First-principles data

r2SCAN+rVV10 run on Pb2HgSnBr8 [P2/m] finished: band center ε_5s − E_VBM of occupied Sn states = -5.04 eV, Sn 5p electron count per atom (filled states) = 1.4, Br 4p electron count per atom (filled states) = 5.4, band center ε_4p − E_VBM of occupied Br states = -2.27 eV
r2SCAN+rVV10 run on TlRe3Se4Cl2 [P-1] finished: band center ε_4p − E_VBM of occupied Se states = -2.84 eV, Cl 3p electron count per atom (filled states) = 5.4, band center ε_3p − E_VBM of occupied Cl states = -3.09 eV
r2SCAN+rVV10 run on KBePuSe3 [P21/m] finished: band center ε_4p − E_VBM of occupied Se states = -2.81 eV
r2SCAN+rVV10 run on La2PdTe3 [Pnma] finished: band center ε_5s − E_VBM of occupied Te states = -11.28 eV, Te 5p electron count per atom (filled states) = 4.4, band center ε_5p − E_VBM of occupied Te states = -2.92 eV
r2SCAN+rVV10 run on orthorhombic SbSeBr [No. 62] finished: band center ε_4p − E_VBM of occupied Br states = -2.13 eV
r2SCAN+rVV10 run on orthorhombic CsTlHI3 [No. 63] finished: band center ε_1s − E_VBM of occupied H states = -5.37 eV, I 5p electron count per atom (filled states) = 5.4, band center ε_5p − E_VBM of occupied I states = -1.62 eV
r2SCAN+U run on RbHg2UI6 [R-3] finished: band center ε_5f − E_VBM of occupied U states = -1.02 eV, I 5p electron count per atom (filled states) = 5.2, band center ε_5p − E_VBM of occupied I states = -1.34 eV
r2SCAN+rVV10 run on rhombohedral AgBiSe2 [No. 166] finished: band center ε_4p − E_VBM of occupied Se states = -2.11 eV
r2SCAN+rVV10 run on triclinic FeIn2TeSe3 [No. 1] finished: band center ε_5s − E_VBM of occupied Te states = -11.20 eV, Te 5p electron count per atom (filled states) = 4.4, band center ε_5p − E_VBM of occupied Te states = -2.61 eV, Se 4p electron count per atom (filled states) = 4.6, band center ε_4p − E_VBM of occupied Se states = -3.11 eV
r2SCAN+rVV10 run on rhombohedral K3CeBi3S8 [No. 166] finished: band center ε_6s − E_VBM of occupied Bi states = -9.40 eV, Bi 6p electron count per atom (filled states) = 2.1, S 3p electron count per atom (filled states) = 4.8, band center ε_3p − E_VBM of occupied S states = -1.57 eV
r2SCAN+rVV10 run on rhombohedral Rb3Tl3HgCl8 [No. 166] finished: band center ε_5d − E_VBM of occupied Hg states = -5.14 eV, Cl 3p electron count per atom (filled states) = 5.6, band center ε_3p − E_VBM of occupied Cl states = -1.47 eV
r2SCAN+rVV10 run on monoclinic Ge2IBr3 [No. 12] finished: band center ε_4p − E_VBM of occupied Br states = -2.47 eV
r2SCAN+rVV10 run on monoclinic Zn2PaI8 [No. 12] finished: band center ε_5p − E_VBM of occupied I states = -2.77 eV
r2SCAN+rVV10 run on trigonal KCaLaCl6 [No. 163] finished: band center ε_3p − E_VBM of occupied Cl states = -0.86 eV
r2SCAN+rVV10 run on orthorhombic Ba5In2As6 [No. 55] finished: band center ε_4s − E_VBM of occupied As states = -9.95 eV, As 4p electron count per atom (filled states) = 4.4, band center ε_4p − E_VBM of occupied As states = -1.81 eV
r2SCAN+U run on trigonal CsPuVCl6 [No. 149] finished: band center ε_3d − E_VBM of occupied V states = -0.78 eV, Cl 3p electron count per atom (filled states) = 5.5, band center ε_3p − E_VBM of occupied Cl states = -3.35 eV